First-principles data

- trigonal ordered Zr0.5Ti0.5N [P3m1, trigonal], neutral vacancy on the N sublattice, periodic cell with 36 atoms: DFT (PBEsol) N(E) within ~0.4 eV of EF 0.339 states/eV per atom
- monoclinic ordered Sb2Se0.25S2.75 [Pm, monoclinic]: r2SCAN+D3(BJ) effective mass of electrons 0.47 m₀
- monoclinic Al3B5N8 [Cm, monoclinic], C incorporated on the N sublattice (site 4 of 6), 1 in every 16 substituted: optB86b-vdW (remark: doubtful) total magnetization of the cell 0.497 Bohr magnetons, maximum site-projected spin moment 0.170 Bohr magnetons
- hcp Rh [P63/mmc], (10-11) surface, 10.3 Å film: RPBE N(E) within ~0.2 eV of EF 1.724 states/eV per atom
- WC-type NNb [P-6m2, hexagonal], (11-20) surface, d_slab = 8.9 Å: RPBE (remark: doubtful: it includes the strain energy of another functional's geometry) specific surface energy 2.64 J m-2
- hexagonal N3NbTa2 [P-6, hexagonal], Ti incorporated on the Nb sublattice, with 25% titanium: DFT (PBE) N(E) within ~0.4 eV of EF 0.095 states/eV per atom
- trigonal MoS8WZr2 [P3m1, trigonal], neutral vacancy on the S sublattice (site 6 of 8), relative to the pure elements, supercell of 36 atoms: RPBE (remark: doubtful: it includes the strain energy of another functional's geometry) energy of formation 1.74 eV
- CaF2 [Pnma]: revTPSS (remark: doubtful: it includes the strain energy of another functional's geometry) formation enthalpy -3.88 eV atom⁻¹ [lab value: CaF2 (Fm-3m): formation enthalpy = -290.3 kcal/mol]
- trigonal AuCu3Sn4 [P-3m1, trigonal]: DFT (PBEsol) (remark: doubtful: it includes the strain energy of another functional's geometry) E_mix (ref. SnCu and SnAu, both P63/mmc) -6.295 meV/atom
- inverse Heusler Mn2CoSi [F-43m]: DFT (PBE) N(E) within ~0.2 eV of EF 0.752 states/eV per atom, average vF 1.374 10⁵ m/s, spin polarization around the Fermi energy 99.55 %, maximum site-projected spin moment 2.529 Bohr magnetons
- trigonal ordered W0.5Mo0.5N [P3m1, trigonal], (11-20) surface, d_slab = 4.3 Å: PET-OMat-S (machine-learned potential) specific surface energy 1.33 J m-2
- MoCo3 [Pm-3m], (111) surface, 6.1 Å film: DFT (PBE) (remark: doubtful: it includes the strain energy of another functional's geometry) specific surface energy 2.53 J m-2